First-principles data

With rev-vdW-DF2//r2SCAN+rVV10, we obtain for the etch step (*Ge)2(*GeI)GeI + HI(g) → (*Ge)2GeI2 + *GeHI (HI breaking the Ge-Ge dimer bond) on Ge(100)-(2×1), with one I on each dimer atom (1.28 nm² cell) (remark: not checked against measurements) a reactant adsorption energy (negative if bound) of -0.23 eV and a product energy relative to the separated reactants of 0.85 eV.

With RPBE//r2SCAN+rVV10, we obtain for the reaction N-H* + TiI4 → N-TiI3* + HI (first ligand exchange) on TiN(111) with a full monolayer of NH in the next-layer N positions (surface supercell of 0.93 nm²) (remark: r2SCAN+rVV10 missed its lab check on barriers; a higher saddle may lie on the way; crowded by its periodic images; no saddle was found; the path ends above the lowest product, and the step's own rise may be far lower) an overall reaction barrier, maximum energy rise from any state to a subsequent state, including product desorption of 0.88 eV.

With r2SCAN+rVV10, we obtain for the band of the rock of NH2 bonded to Si (3 modes per cell) at the reacting site before the step N-H* + Si(nPr)Cl3 → N-Si(nPr)Cl2* + HCl on β-Si3N4(0001) with 6.0 NH2 and 6.0 NH per nm² (1.5 nm² cell) (remark: such values missed their lab check in r2SCAN+rVV10) an intensity-weighted mean harmonic frequency of 875 cm^-1 and a harmonic wavenumber with deuterium substituted for hydrogen of 696 cm^-1.

With r2SCAN+rVV10, we obtain for the etch step F2(g) → F (on the site's neighbour Si) + F (on the site's own Si), with the surface's Si-Si parted (the first reaction of F2 near the Si-Si dimer bond of (*Si)2(*SiH)SiH; doped with As; As in place of a subsurface Si, two bonds from the site) on H/Si(100)-(2×1) with H-Si-Si-H dimers (in-plane cell area of 1.18 nm²) (remark: not checked against measurements; a state is metallic, and so sensitive to the k-mesh; for very heavy doping, and the dopant's effect is uncertain by about 0.1 eV) a product energy relative to the separated reactants of -6.82 eV.

With PBEsol on r2SCAN+rVV10 geometries, we obtain for a shorted capacitor of polar (Pca21) Hf0.5Zr0.5O2 (001) between Mo(110) electrodes (8 cation planes thick, ordered alloy, bcc Mo strained to fit the film, abrupt single-domain model, polarization counted from cubic fluorite, with Ta in place of the metal of the electrode's first plane at its top interface) (remark: not checked against measurements; such voltages were far off in lab checks, mostly with the wrong sign) a built-in bias from the top-minus-bottom electron barrier difference at zero electric displacement of -0.24 V.

Calculations on the gas-phase dissociative ionization e⁻ + Y(OH)(OEt)2 → Y(OH)(OEt)⁺ + OEt + 2 e⁻ with B2GP-PLYP-D3(BJ)//ωB97X-D3(BJ) (remark: not checked against measurements; a structure keeps a stray imaginary mode) yield a thermochemical threshold E_th(0 K) of 10.26 eV.

Calculations on the transition state in the aqueous oxidation of the Si-B bond of SiH2(OH)-BH3⁻ (a cluster model of boron-doped silicon) by H2O2 with NH3 (3 further explicit waters, etchant at 1 mol/L, its parts already together, one-step oxidation; at this point: Si-O forms, B-O forms, Si-B breaks and O-O breaks) with B3LYP-D4/C-PCM yield a Si–B_LG distance (LG: leaving group) of 2.089 Å, a magnitude of the unstable-mode frequency of 552 cm^-1, an internuclear distance of the nascent Si–O bond of 1.813 Å and an angle θ between the incipient bond and the bond to the leaving group (LG) of 81 °.

Calculations on S on N's site in Si2CN4 (space group Aea2) (on the 8b site with 1 C neighbours at a mean 1.21 Å) with r2SCAN with HSE06 band edges (remark: the carriers may be the host's own; a charge may not be stable; this method missed its lab check) yield a lowest stable charge state of -2 e.